First-principles data

Ge(100)-(2×1) surface with every surface dimer terminated by one Cl per atom, etch step (*Ge)GeCl3 + *Ge-Cl → *Ge-*Ge + GeCl4(g), where the two that stay were already bonded before the step (GeCl4 leaving, with a neighbour's Cl; once the site has reacted with 2 Cl2), 1.28 nm² cell
functional: RPBE//r2SCAN+rVV10
remark: r2SCAN+rVV10 missed its lab check on desorption; includes a rearrangement after desorption; includes the strain of a crowded layer
desorption energy of the gaseous product: -1.20 eV

cyclo[CCHCHCHCH] adsorbed on Ni/Si-terminated NiSi(111) precovered with 13.0 Si per nm², 1.16 nm² cell
functional: rev-vdW-DF2
net Bader charge on the adsorbate: -1.28 e
work function change on adsorption: -0.24 eV
highest harmonic wavenumber of the adsorbate: 3126 cm-1